Within HSE06, ScAgS2 (space group P3m1) is found to have a CBM effective mass of 0.90 m0.

Within r2SCAN+D3(BJ), Na2 O4 Sb1 Y1 (space group P2/m) is found to have a CBM effective mass of 0.47 m0.

Cd1 O8 Zn3 (space group R$\bar{3}$) was studied in PBEsol, where its CBM effective mass equals 1.38 m0.

K2SiH6 (space group P-3m1) was studied in r2SCAN, where its CBM effective mass equals 0.44 m0.